Calculated properties

We ran DFT (PBEsol) on chalcopyrite ZnSnAs2 (space group I-42d) and found that its lattice constant a is 5.846 Å, its lattice constant c is 11.75 Å, its density is 5.525 g/cm³, its mean distance to the nearest neighbour is 2.495 Å and its mean distance from Sn to its 4 nearest neighbours is 2.625 Å. When it is measured, a = 5.851, c = 11.704 Å (chalcopyrite, 298 K) and the density is 5.53 g/cm³ (chalcopyrite, pycnometric).
We ran r2SCAN meta-GGA on the neutral zinc vacancy (site 2 of 2) in Mg3Cd3Zn2S8 (space group P-4) (pure-element reservoirs, 32-atom supercell) and found that its formation energy is 4.86 eV.
We ran PET-MAD-S 1.6 (machine-learned potential) on the neutral titanium vacancy (15-fold site) in Ti3AlO (space group Cmcm) (pure-element reservoirs, 30-atom supercell) and found that its formation energy is 2.42 eV.
We ran DFT (PBEsol) on Rb4Cu3AuO8 (space group Cm) (remark: doubtful: it relaxed to a cell whose proportions differ from the given one's by over 8%) and found that its formation energy is -0.99 eV per atom.
We ran HSE06 hybrid DFT on a neutral hydrogen interstitial defect in Na2SrPbCl6 (space group R3) (40-site supercell) and found that its theoretical widest gap near the Fermi level is 3.634 eV, its theoretical gap between filled and empty levels is 1.614 eV, its net spin moment of the cell is 1 μB and its largest spin moment on one atom is 0.353 μB.
We ran DFT (PBEsol) on the (001) surface plane of rock salt PuSb (t_film = 12.3 Å) and found that its work function is 4.21 eV.
When cesium replacing barium (next to 6 Ba, 3 Pt and 4 Si) in Ba2PtSi (space group Amm2) (1 out of 16) is calculated with DFT-LDA (remark: doubtful: it includes the strain energy of another functional's geometry), the substitution energy is 1.06 eV.
We ran MACE-MPA-0 (machine-learned potential) on hafnium replacing niobium (next to 2 Cu and 12 Nb) in Nb3Cu2 (space group I4/mmm) (1 out of 15) and found that its substitution energy is 0.45 eV.
We ran PBEsol+DMFT on TaRuNi4 (space group F-43m) and found that its largest lasting moment of a d shell in the paramagnet is 0.292 μB and its largest instantaneous moment of a d shell is 1.537 μB.
When Zn8Te3Se5 (space group Cm) is calculated with rVV10, the hole mass (harmonic mean over directions) is 0.475 m_e, the shear modulus (Hill average) is 14.73 GPa, the Young's modulus (Hill average) is 37.53 GPa, the highest zone-centre vibration of the computed cell is 200.7 cm⁻¹, the energy of mixing from ZnTe and ZnSe in the R-3m structure is 9.048 meV/atom and the Poisson's ratio (Hill average) is 0.274.
When fluorine replacing oxygen (3-fold site) in SrCu2O3 (space group Cmmm) (1 out of 18) is calculated with r²SCAN+rVV10, the substitution energy is -1.07 eV.
We ran r²SCAN+SOC on Pd8Al7Ir (space group P1) (widely separated impurity pair) (remark: doubtful: it includes the strain energy of another functional's geometry) and found that its interaction energy of the pair (negative for attraction) is -0.272 eV.